{"formula": "Cu2SeBr", "sg": "No. 160", "case": "(11-20)-oriented surface, 3.9 Å thin film", "xc": "DFT (PBEsol)", "surface energy [J/m2]": 0.33}
{"formula": "GaSb", "sg": "Pa-3", "case": "(001) surface, 11.3 Å film", "xc": "vdW-DF-cx", "remark": "doubtful: it includes the strain energy of another functional's geometry", "surface energy [J/m2]": 0.54}